r²SCAN+rVV10 run on clean Ru(0001) surface, reaction RuCp2 → C10H9Ru* + H* (by C-H scission; RuCp2 = bis(cyclopentadienyl)ruthenium), 1.01 nm² cell (remark: not checked against measurements) finished: energy of the adsorbed products relative to the separated reactants = -2.67 eV
transition-state theory with Eckart tunneling on r²SCAN-D4//ωB97X-D3(BJ) run on gas-phase abstraction reaction of Al(C2H5)3 with OH to give Al(CH3CH)(C2H5)2 and H2O (remark: in ωB97M-V at 300 °C it's limited by collisions, so only an upper bound; overstated, as the saddle lies below the reactants; the pair may be trapped as a complex) finished: decadic logarithm of the reaction rate constant in cm³ per molecule per second at 100 °C in the high-pressure limit = -9.2, decadic logarithm of the reaction rate constant in cm³ per molecule per second at 200 °C in the high-pressure limit = -9.2, decadic logarithm of the reaction rate constant in cm³ per molecule per second at 300 °C in the high-pressure limit = -9.1, decadic logarithm of the reaction rate constant in cm³ per molecule per second at 400 °C in the high-pressure limit = -9.1
r²SCAN-D4//ωB97X-D3(BJ) run on gas-phase ligand exchange Ru(C2H5)Cp(CO)2 + Al(CH3)2Cl → RuCpCl(CO)2 + Al(C2H5)(CH3)2 (remark: not checked against measurements) finished: Δ‡H at 298 K (singlet PES, referenced to separated reactants) = 122.0 kJ mol⁻¹
HSE run on low quartz (SiO2), C_Si–F_O, in its lowest form at each charge (remark: the supercell may bias an open shell's anisotropy; not checked against measurements) finished: change in defect formation energy at -1.5% volumetric strain under hydrostatic deformation, charge state 0 = -11 meV, change in defect formation energy at +1.5% volumetric strain under hydrostatic deformation, charge state 0 = 12 meV, strain-induced shift in formation energy under -2% in-plane biaxial strain on (001), charge state q = 0 = -2 meV, strain-induced shift in formation energy under +2% in-plane biaxial strain on (001), charge state q = 0 = 10 meV, strain-induced shift in formation energy for the lowest-energy defect orientation, uniaxial stress along [100], -1% strain, q = 0 = -22 meV, strain-induced shift in formation energy for the lowest-energy defect orientation, uniaxial stress along [100], +1% strain, q = 0 = -24 meV
HSE06 on r²SCAN geometries run on a-InGaZnO4 (low density, 5.24 g/cc), Zn atom (bonded to 5 O at 1.99 to 2.15 Å), defect-free, quenched sample 5 (remark: such values missed their lab check; a learned potential made the glass) finished: electric quadrupole interaction constant C_Q(⁶⁷Zn) = 13.5 MHz
HSE06 on r²SCAN geometries run on amorphous gallium-zinc oxide (2:1 Ga:Zn), Ga atom (neighbours O at 1.87, 1.90, 1.94 and 2.08 Å; H at 1.69 Å; nearest metal Ga at 2.85 Å; 1.69 Å from the defect) at interstitial H (charge -1; as H on metal; nearest metals Ga at 1.7 Å, Ga at 1.8 Å, Ga at 3.2 Å, Ga at 3.3 Å and Ga at 3.6 Å) (remark: such values missed their lab check; a learned potential made the glass; usually not the lowest form at this charge; includes a lasting rearrangement of the glass) finished: C_Q(⁷¹Ga) = -11.7 MHz, asymmetry parameter η of the electric field gradient tensor = 0.70
rev-vdW-DF2 run on solid Ga(C3H9Sb)Cl3 (C3H9Sb has SMILES [CH3][Sb]([CH3])[CH3]), molecular crystal, space group Pnma, 4 formula units per primitive cell (remark: this method missed its lab check on differences between like compounds) finished: change in zero-point vibrational energy (ZPVE) upon sublimation = -4.3 kJ mol⁻¹
r²SCAN-D4//PBE0-D3(BJ) run on gas-phase reaction MoCp(allyl)(CO)2 + NH3 → MoCp(NH2)(CO)2 + propene (remark: not checked against measurements) finished: ΔrH(298 K) = 63.1 kJ mol⁻¹
PBEsol ΔSCF on r²SCAN+rVV10 geometries run on gaseous tris(diethylamido)gallium (Ga(NEt2)3), C atom (bonded to 2 H, N and C; one of 6 alike), isolated molecule (remark: its lab check passed, but lacked some of these elements) finished: C 1s core-electron binding energy (CEBE) relative to vacuum after calibration to a single measured line = 290.90 eV, carbon 1s core-electron binding energy shift (ΔCEBE) from C bonded to 4 H in gaseous CH4 = 0.06 eV
r²SCAN run on amorphous In-Ga-Zn-O (In:Ga:Zn = 2:1:1), Ga atom (bonded to 5 O; to 4 O without the defect; 2.41 Å from the defect) at an O vacancy holding two H (charge +2; as one H on metal and a hydroxyl; the missing O was bonded to 1 In, 1 Ga and 2 Zn; nearest metals In at 1.8 Å, Zn at 2.0 Å, Zn at 2.2 Å, Ga at 2.4 Å and Zn at 3.6 Å) (remark: such values missed their lab check; a learned potential made the glass) finished: C_Q(⁷¹Ga) = 17.6 MHz, asymmetry parameter η of the electric field gradient tensor = 0.62
r²SCAN with spin–orbit coupling run on Cu1 Hf5 Sb3 [#193], r2SCAN structure finished: Sharvin conductance per unit area through the (0001) plane = 0.442 ×10¹⁵ S/m², Sharvin conductance per unit area through the (10-10) plane = 0.217 ×10¹⁵ S/m², Sharvin conductance per unit area through the (11-20) plane = 0.222 ×10¹⁵ S/m², Sharvin conductance per unit area through the (10-11) plane = 0.378 ×10¹⁵ S/m²
GGA-PBEsol run on Ti at the Σ5 (210)[001] symmetric tilt grain boundary in fcc Cu, 1.17 solute atoms per nm² (remark: the same calculation in r2SCAN missed its lab check) finished: energy change on moving the solute from its most stable bulk Cu site to the most stable segregation site (negative if bound) = -0.39 eV
PBEsol ΔSCF on r²SCAN+rVV10 geometries run on bare monoclinic HfO2(-111), N atom (bonded to 2 H and C, and to Hf of the surface; donating an H bond to O) of intact adsorbed aniline, coverage 0.76 per nm² (remark: its lab check passed, but had no case like this) finished: N 1s core-electron binding energy (CEBE) from the adsorbate-free substrate's vacuum level on a scale anchored to one measured line = 405.40 eV
a collision-limit estimate on ωB97M(2)//PBE0-D3(BJ) run on gas-phase reaction Fe(CO)4(PH3) → Fe(CO)3(PH3) + CO (remark: not checked against measurements; far from the other functionals; a ground state's spin is unsure) finished: upper-bound log10 k(p→∞) at 200 °C, with k in s⁻¹ = -10.1, upper-bound log10 k(p→∞) at 300 °C, with k in s⁻¹ = -4.9, upper-bound log10 k(p→∞) at 400 °C, with k in s⁻¹ = -1.2
r²SCAN+rVV10 run on RuO4 on W(110) with one threefold-hollow O per two surface W atoms in a (2×1) arrangement, coverage 0.88 per nm², intact (remark: at best metastable, as a reacted form is lower in r2SCAN+rVV10) finished: substrate deformation energy E_def,sub = 1.67 eV, ΔE_def of the adsorbate = 3.96 eV, interaction energy between the distorted adsorbate and distorted surface = -9.68 eV, non-local van der Waals contribution to the adsorption energy = -0.52 eV, adsorption-induced change in zero-point energy = 0.03 eV, highest harmonic wavenumber of the adsorbate = 986 cm⁻¹
LAK + Boltzmann transport with a constant mean free path run on Ag1 Mg1 Y1 [#189], r2SCAN structure (remark: the same calculation in r2SCAN missed its lab check; so anisotropic that a polycrystal's value can lie far from the mean) finished: single-band carrier concentration at 295 K from the absolute value of the mean RH = 2.70 ×10²² cm⁻³, Hall mobility at 295 K divided by the mean free path in nm = 1.61 cm²/(V s)
r²SCAN+rVV10 run on GaN (wurtzite), Ca content 16.7% and Hf content 16.7% of cation sites, stress-free, one quasi-random Ga32Ca8Hf8N48 cell, uniform polarization reversal through the layered hexagonal structure finished: volume per cation site at the transition state = 24.68 Å^3, c/a at the transition state = 1.333, calculated VBM–CBM gap (at the transition state) = 1.57 eV
ωB97M-V//ωB97X-D3(BJ) run on gaseous CoOF, name: fluorooxocobalt finished: energy of the relaxed anion relative to the anion at the neutral geometry = -0.04 eV
PBEsol + dilute-defect thermodynamics run on Al3Ta [I4/mmm], Al vacancy, the 4d Al site, D022 structure (remark: not checked against measurements) finished: E_f,eff (low T, stoichiometric composition) = 1.96 eV
r²SCAN+rVV10 run on monoclinic (P21/c) Hf0.5Zr0.5O2 with N on 1.56% of the anion sites and F on 1.56% of the anion sites, stress-free, one quasi-random Hf16Zr16O62NF cell finished: mass per unit volume = 7.976 g/cm^3, effective frequency of the polar phonons = 350 cm⁻¹
r²SCAN+rVV10 run on InCl3 adsorbed on H-terminated Si(111), with one H on each top Si atom, coverage 0.87 per nm², intact (remark: not checked against measurements; counts from the monomer, though the vapour can be largely dimers) finished: adsorption energy, defined as E(adsorbate/surface) − E(surface) − E(free adsorbate) = -0.62 eV
r²SCAN+rVV10 run on single Ga atom on freestanding 1H-MoSe2 monolayer with one Se vacancy in the top Se layer (remark: this method missed its lab check) finished: E_bind at the most favourable binding site, free-atom reference, positive when bound = 2.72 eV, ETS (through-sheet penetration, free atom = 0) = 1.01 eV, formation energy at the most stable site, referenced to bulk Ga = 0.31 eV, energy relative to bulk Ga at the transition state for passing through = 4.04 eV, relative energy of the deepest site (zero: adatom on pristine sheet) = -1.47 eV, energy at the through-sheet saddle point with respect to an adatom on the defect-free sheet = 2.26 eV
transition-state theory on r²SCAN on r²SCAN+rVV10 geometries run on amorphous Si4O5N2, one H2O molecule (remark: not checked against measurements; a learned potential made the glass; for the intact gas, which may also react with the glass; uncertain by an order of magnitude or more; a real film may be far more permeable; in some cells a lower path may be missing, or the top is approximate, as no saddle converged) finished: log₁₀[P/(mol m⁻¹ s⁻¹ Pa⁻¹)] for the dilute gas at 200 °C, 5-cell median = -25.9, log₁₀[P/(mol m⁻¹ s⁻¹ Pa⁻¹)] for the dilute gas at 400 °C, 5-cell median = -22.8, log₁₀[P/(mol m⁻¹ s⁻¹ Pa⁻¹)] for the dilute gas at 900 °C, 5-cell median = -19.4
RPBE-D3//r²SCAN+rVV10 run on SF6/β-Si3N4(0001) adsorption system with site densities of 6.0 per nm² for OH and 6.0 per nm² for NH, coverage 0.67 per nm², intact (remark: not checked against measurements; the surface is metastable, as it has a lower form) finished: adsorption energy, defined as E(adsorbate/surface) − E(surface) − E(free adsorbate) = -0.19 eV